Computed values

We ran r2SCAN+rVV10 on Pt3Au [Pm-3m] and found that its occupied Au d-band center is -4.43 eV.

When Pd₅Au₂Tl [P4/mmm, No. 123] is calculated with DFT (PBE), the occupied Au d-band center is -3.60 eV.